DFT results

* orthorhombic Ti₂ZrO (space group Cmmm): r²SCAN phonon-limited resistivity at 300 K along the best direction in r2SCAN, with any correction for spin-orbit coupling 20.73 μΩ cm
* orthorhombic Mg₅SrSi₂ (space group Immm): r²SCAN phonon-limited resistivity at 300 K along the best direction in r2SCAN, with any correction for spin-orbit coupling 40.38 μΩ cm
* orthorhombic ZnCa₂Si (space group Amm2), spin-orbit: if heavy: r²SCAN phonon-limited resistivity at 300 K along the best direction in r2SCAN, with any correction for spin-orbit coupling 27.86 μΩ cm, ratio of the highest to the lowest resistivity by direction in r2SCAN, with any correction for spin-orbit coupling 1.88, phonon-limited resistivity at 77 K by Ziman's formula in r2SCAN, with any correction for spin-orbit coupling 5.24 μΩ cm, rise of the phonon-limited resistivity with temperature at 300 K in r2SCAN, with any correction for spin-orbit coupling 0.364 % per K, Drude lifetime of the electrons at 300 K in r2SCAN, with any correction for spin-orbit coupling 18.1 fs, plasma energy in r2SCAN, with any correction for spin-orbit coupling 2.79 eV
* orthorhombic RhScSi₂ (space group Pnma): r²SCAN phonon-limited resistivity at 300 K along the best direction in r2SCAN, with any correction for spin-orbit coupling 22.50 μΩ cm
* tetragonal Ag₄Na₈K (space group I4/mmm): r²SCAN phonon-limited resistivity at 300 K along the best direction in r2SCAN, with any correction for spin-orbit coupling 4.65 μΩ cm
* Ni5Zn2Ge (space group I4/mmm): r²SCAN phonon-limited resistivity at 300 K along the best direction in r2SCAN, with any correction for spin-orbit coupling 10.46 μΩ cm
* hexagonal Ni₃SrGe₂ (space group P6₃/mmc): r²SCAN phonon-limited resistivity at 300 K along the best direction in r2SCAN, with any correction for spin-orbit coupling 8.58 μΩ cm
* orthorhombic Ti₃SiO (space group Cmcm): r²SCAN phonon-limited resistivity at 300 K along the best direction in r2SCAN, with any correction for spin-orbit coupling 21.46 μΩ cm
* hexagonal Zn₅Ca (space group P6/mmm), spin-orbit: if heavy: r²SCAN phonon-limited resistivity at 300 K along the best direction in r2SCAN, with any correction for spin-orbit coupling 9.37 μΩ cm, ratio of the highest to the lowest resistivity by direction in r2SCAN, with any correction for spin-orbit coupling 1.53, phonon-limited resistivity at 77 K by Ziman's formula 2.23 μΩ cm, rise of the phonon-limited resistivity with temperature at 300 K in r2SCAN, with any correction for spin-orbit coupling 0.352 % per K, Drude lifetime of the electrons at 300 K in r2SCAN, with any correction for spin-orbit coupling 10.1 fs, plasma energy in r2SCAN, with any correction for spin-orbit coupling 6.30 eV
* tetragonal Al₆CuLa (space group P4/mmm): r²SCAN phonon-limited resistivity at 300 K along the best direction in r2SCAN, with any correction for spin-orbit coupling 19.95 μΩ cm
* tetragonal AgZrMg (space group P4/nmm): r²SCAN phonon-limited resistivity at 300 K along the best direction in r2SCAN, with any correction for spin-orbit coupling 9.29 μΩ cm
* tetragonal Ca₂C (space group P4/mmm): r²SCAN phonon-limited resistivity at 300 K along the best direction in r2SCAN, with any correction for spin-orbit coupling 22.82 μΩ cm
* cubic MgLa₃O (space group Pm3̄m): r²SCAN phonon-limited resistivity at 300 K along the best direction in r2SCAN, with any correction for spin-orbit coupling 26.01 μΩ cm
* orthorhombic Ga₄NiEr (space group Cmcm): r²SCAN phonon-limited resistivity at 300 K along the best direction in r2SCAN, with any correction for spin-orbit coupling 15.19 μΩ cm
* CaNi2Si (space group P63/mmc): r²SCAN phonon-limited resistivity at 300 K along the best direction in r2SCAN, with any correction for spin-orbit coupling 8.40 μΩ cm
* trigonal Nb₃Ba₂KO₉ (space group P3̄m1): r²SCAN phonon-limited resistivity at 300 K along the best direction in r2SCAN, with any correction for spin-orbit coupling 14.06 μΩ cm
* gamma''-Ni₃Nb: r²SCAN phonon-limited resistivity at 300 K along the best direction in r2SCAN, with any correction for spin-orbit coupling 9.46 μΩ cm
* hexagonal Ti₄SiN₃ (space group P6₃/mmc): r²SCAN phonon-limited resistivity at 300 K along the best direction in r2SCAN, with any correction for spin-orbit coupling 35.71 μΩ cm
* rock-salt ScS (space group Fm-3m): r²SCAN phonon-limited resistivity at 300 K along the best direction in r2SCAN, with any correction for spin-orbit coupling 31.76 μΩ cm
* monoclinic Y₅SeS₅ (space group C2/m): r²SCAN phonon-limited resistivity at 300 K along the best direction in r2SCAN, with any correction for spin-orbit coupling 22.42 μΩ cm, product of density and phonon-limited resistivity at 300 K 124.4 μΩ cm g/cm³
* rhombohedral Sc₈As₄S₃ (space group R3̄m), spin-orbit: if heavy: r²SCAN phonon-limited resistivity at 300 K along the best direction in r2SCAN, with any correction for spin-orbit coupling 41.72 μΩ cm, ratio of the highest to the lowest resistivity by direction in r2SCAN, with any correction for spin-orbit coupling 1.09, phonon-limited resistivity at 77 K by Ziman's formula in r2SCAN, with any correction for spin-orbit coupling 4.81 μΩ cm, rise of the phonon-limited resistivity with temperature at 300 K in r2SCAN, with any correction for spin-orbit coupling 0.385 % per K, Drude lifetime of the electrons at 300 K 13.6 fs, plasma energy in r2SCAN 2.85 eV
* orthorhombic Ni₃As₂ (space group Ibam): r²SCAN phonon-limited resistivity at 300 K along the best direction in r2SCAN, with any correction for spin-orbit coupling 18.91 μΩ cm
* alpha-MoSi2 (space group I4/mmm): r²SCAN phonon-limited resistivity at 300 K along the best direction in r2SCAN, with any correction for spin-orbit coupling 11.62 μΩ cm
* cubic Al₂Nb₃C (space group P4₁32): r²SCAN phonon-limited resistivity at 300 K along the best direction in r2SCAN, with any correction for spin-orbit coupling 71.81 μΩ cm